Calculations on PH3 adsorbed on Si(100)-(2×1) with H-Si-Si-H surface dimers (one H per dimer atom) (in-plane cell area 1.18 nm²) with HSE06-D3(BJ)//r2SCAN+rVV10 (remark: not checked against measurements) yield a molecular adsorption energy, E(surface + molecule) − E(surface) − E(molecule) of -0.31 eV.
Calculations on bis(ethylcyclopentadienyl)ruthenium adsorbed on a full inhibitor layer of trichloro(propyl)silane (bound by Si(nPr)Cl3 + H* → SiC3H7Cl2* + HCl; 2.6 per nm²) on amorphous Si3N4 with 4.3 NH2 and 4.3 NH per nm² (1.16 nm² cell) with ωB97M-V//r2SCAN+rVV10 (remark: not checked against measurements; one patch of a glass that a learned potential made; the slab has a lower form) yield a molecular adsorption energy, E(surface + molecule) − E(surface) − E(molecule) of -1.02 eV.
With HSE06-D3(BJ)//r2SCAN+rVV10, we obtain for Mo(CO)6 adsorbed on a full inhibitor layer of butyl(dimethylamino)dimethylsilane (bound by SiMe2(nBu)(NMe2) + H* → SiC6H15* + C2H7N; 2.1 per nm²), less one molecule per cell, on amorphous SiO2 with 4.1 OH per nm² (1.45 nm² cell) (remark: not checked against measurements; one patch of a glass that a learned potential made; the slab has a lower form) a molecular adsorption energy, E(surface + molecule) − E(surface) − E(molecule) of -0.64 eV.
Calculations on MoO2Cl2 adsorbed on a full inhibitor layer of 1,2,4-triazole (bound by triazole → C2H2N3* + ½ H2; 5.6 per nm²) on bare TiN(100) (1.78 nm² cell) with optB88-vdW//r2SCAN+rVV10 (remark: not checked against measurements) yield a molecular adsorption energy, E(surface + molecule) − E(surface) − E(molecule) of -1.00 eV.
Calculations on GeH4 adsorbed on amorphous HfO$_2$ surface bearing 6.7 OH groups per nm² (in-plane cell area 1.19 nm²) with r2SCAN+rVV10 (remark: not checked against measurements; one patch of a glass that a learned potential made) yield a molecular adsorption energy, E(surface + molecule) − E(surface) − E(molecule) of -0.41 eV.
Calculations on tetrakis(tert-butoxo)hafnium adsorbed on a full inhibitor layer of butanethiol (bound by BuSH → C4H9* + S* + ½ H2; 2.7 per nm²), less one molecule per cell, on bare W(110) (1.48 nm² cell) with r2SCAN+rVV10 (remark: not checked against measurements) yield a molecular adsorption energy, E(surface + molecule) − E(surface) − E(molecule) of -1.25 eV.
Calculations on MoO2Cl2 adsorbed on a full inhibitor layer of (dimethylamino)trimethylsilane (bound by SiMe3(NMe2) + H* → SiC3H9* + C2H7N; 2.7 per nm²) on amorphous WO$_3$ with an OH density of 4.1 nm⁻², as a model of native W oxide (in-plane cell area 1.46 nm²) with ωB97M-V//r2SCAN+rVV10 (remark: not checked against measurements; one patch of a glass that a learned potential made) yield a molecular adsorption energy, E(surface + molecule) − E(surface) − E(molecule) of -0.45 eV.
Calculations on Mo(CO)6 adsorbed on hydroxylated monoclinic ZrO2(-111), with 4.5 bridging OH per nm² (1.33 nm² cell) with optB88-vdW//r2SCAN+rVV10 (remark: not checked against measurements) yield a molecular adsorption energy, E(surface + molecule) − E(surface) − E(molecule) of -0.73 eV.
With HSE06-D3(BJ)//r2SCAN+rVV10, we obtain for isopropoxodimethylaluminium adsorbed on a full inhibitor layer of acetic acid (bound by AcOH + OH* → C2H3O2* + H2O; 5.4 per nm²), less one molecule per cell, on amorphous Al2O3 with 7.2 OH per nm² (1.11 nm² cell) (remark: not checked against measurements; one patch of a glass that a learned potential made; the reference layer relaxed to a lower form; the slab has a lower form) a molecular adsorption energy, E(surface + molecule) − E(surface) − E(molecule) of -1.62 eV.
Calculations on tricarbonyl(trimethylenemethane)ruthenium adsorbed on a full inhibitor layer of bis(dimethylamino)dimethylsilane (bound by SiMe2(NMe2)2 → SiC6H17N2* + ½ H2; 1.9 per nm²) on pristine Ru(0001) (in-plane cell area 1.57 nm²) with r2SCAN+rVV10 (remark: not checked against measurements) yield a molecular adsorption energy, E(surface + molecule) − E(surface) − E(molecule) of -0.51 eV.
With optB88-vdW//r2SCAN+rVV10, we obtain for HfCl4 adsorbed on a full inhibitor layer of acetic acid (bound by AcOH → C2H3O* + O* + ½ H2; 3.9 per nm²) on pristine Mo(110) (in-plane cell area 1.54 nm²) (remark: not checked against measurements) a molecular adsorption energy, E(surface + molecule) − E(surface) − E(molecule) of -1.68 eV.
Calculations on tetraisopropoxohafnium adsorbed on a full inhibitor layer of butanethiol (bound by BuSH → C4H9S* + ½ H2; 6.1 per nm²), less one molecule per cell, on pristine Cu(111) (in-plane cell area 1.48 nm²) with optB88-vdW//r2SCAN+rVV10 (remark: not checked against measurements) yield a molecular adsorption energy, E(surface + molecule) − E(surface) − E(molecule) of -1.26 eV.